Calculated properties

NbWMo6 (P4/mmm) by PET-OMat-S (machine-learned potential) → energy of formation 0.0 eV/atom
monoclinic Cu6Sn5 by GGA-PBEsol → energy of formation -0.1 eV/atom; vs experiment: formation enthalpy = -77.4 kJ/mol (η', 298 K)